Computed values

PBEsol+D3(BJ) run on monoclinic Al3Cd3Sb3S2O (Cm) (remark: doubtful: it includes the strain energy of another functional's geometry) finished: formation energy = -0.5 eV per atom
DFT (PBEsol) run on cubic SnAuLa (F-43m) finished: formation energy = -0.9 eV per atom
hybrid DFT (HSE06) run on trigonal Ag2LaSrSi2 (P-3m1), lattice fixed to that of SrLaAg2Ge2 finished: lowest optical phonon at the zone centre (negative if imaginary) = 73.93 cm⁻¹
hybrid DFT (HSE06) run on cubic PbNi2O4 (Fd-3m) finished: net magnetic moment = 0.6 μB per atom
vdW-DF2 run on trigonal PdV2BaO8 (P-3), +2% equibiaxial strain in (11-20), other strain components zero finished: energy relative to the unstrained cell = 3.147 meV/atom, mean in-plane stress, positive in tension = 1.875 GPa
PBEsol+U run on monoclinic HgPbTeSe (Cm) (remark: doubtful) finished: hole mass (harmonic mean over directions) = 0.500 m_e
DFT (PBEsol) run on tetragonal AgVSi2 (P4/mmm) (remark: doubtful) finished: mean Fermi velocity = 3.388 10⁵ m/s
hybrid DFT (HSE06) run on monoclinic Co2SbAsS2 (P21), uniaxial [001] strain of +2% finished: lattice constant a = 5.673 Å, lattice constant b = 5.675 Å, lattice constant c = 5.810 Å, density = 6.723 g/cm³, mean distance to the nearest neighbour = 2.318 Å, shortest distance from Sb to its first shell of neighbours = 2.441 Å
TPSSh run on orthorhombic Zn2SrO3 (Immm) finished: calculated band gap = 2.3 eV
hybrid DFT (HSE06) run on tetragonal Ga2GeSe (I-42d), 8 GPa finished: calculated band gap = 1.8 eV
DFT (r2SCAN) run on trigonal IrLiRb2I6 (P-3m1) finished: calculated smallest direct gap = 1.843 eV
MS-B86bl run on HfNbN2 (Pmma) finished: volume = 11 Å³ per atom